First-principles data

MgPd2Sn (Cmcm) | r2SCAN meta-GGA | width of the hyperbolic range of photon energy 0.00 eV | chroma C* 7 | lightness L* 81 | redness a* -1 | yellowness b* 7 | least plasma energy over polarisations 5.00 eV
SrGe3 (Pm-3m) | r2SCAN meta-GGA | width of the hyperbolic range of photon energy 0.00 eV | chroma C* 2 | lightness L* 93 | redness a* -1 | yellowness b* 1 | least plasma energy over polarisations 4.83 eV
calcium pernitride (CaN2) (I4/mmm) | r2SCAN+rVV10 | width of the hyperbolic range of photon energy 0.35 eV
PtSiZn (F-43m) | r2SCAN meta-GGA | width of the hyperbolic range of photon energy 0.00 eV | chroma C* 41 | lightness L* 93 | redness a* -10 | yellowness b* 39 | least plasma energy over polarisations 8.38 eV
antimony arsenide (SbAs) (Fm-3m) | r2SCAN+rVV10 | width of the hyperbolic range of photon energy 0.00 eV | chroma C* 0.00 | lightness L* 97 | redness a* 0.00 | yellowness b* 0.00 | least plasma energy over polarisations 6.79 eV
CdPSbSr (P4/nmm) | r2SCAN+rVV10 | width of the hyperbolic range of photon energy 1.31 eV | chroma C* 8 | lightness L* 61 | redness a* 2 | yellowness b* -7 | least plasma energy over polarisations 0.20 eV
ZnAl (R-3m) | r2SCAN meta-GGA | width of the hyperbolic range of photon energy 0.00 eV | chroma C* 1 | lightness L* 95 | redness a* 0.00 | yellowness b* 1 | least plasma energy over polarisations 8.27 eV
As2PtY2 (P63mc) | r2SCAN meta-GGA | width of the hyperbolic range of photon energy 0.00 eV | chroma C* 8 | lightness L* 69 | redness a* 8 | yellowness b* 0.00 | least plasma energy over polarisations 1.86 eV